DFT results

[r2SCAN meta-GGA] Mn3Sb2 (R-3m), (10-11) surface, 9.0 Å film (remark: doubtful): surface energy γ = 0.6 J/m^2
[HSEsol] S2 Se1 Y2 (Immm), (100) face, 12.0 Å thin film: IP = 5.3 eV
[DFT (PBEsol)] Co4 Ge1 Mn4 Sn3 Ti4 (P-43m): incompressibility = 203 GPa
[r2SCAN meta-GGA] Au2 Ga1 Mg1 (P6_3/mmc), (10-10) face, 11.4 Å thin film: workfunction = 4.2 eV
[HSE06 hybrid DFT] Al1 As2 Ga4 P3 (R3m): cell volume per atom = 21 A^3/atom
[r2SCAN meta-GGA] Cu1 Rh5 Ti4 (P4/mmm), substitutional cobalt impurity at the copper site (Co_{Cu}), substituted fraction x = 1/4: N(E) within ~0.4 eV of EF = 0.862 states/eV per atom, DOS spin polarization near EF = -4.90 %, net spin magnetisation per cell = 2.551 Bohr magnetons, largest on-site spin moment = 2.174 Bohr magnetons
[PET-OMAD-S (machine-learned potential)] Al1 Ga1 Hg1 Se2 Te2 (P1): shear sound speed (polycrystalline) = 1.720 km s⁻¹, ΘD (elastic) = 186.5 K
[HSE06 hybrid DFT] Ag1 Lu1 Te2 (P-42_1m), (100) face, 6.9 Å thin film: average nearest-neighbor distance ⟨dNN⟩ = 2.807 Å, geometric slab thickness excluding atomic radii = 6.885 Å, minimum atomic pair distance r_min = 2.726 Å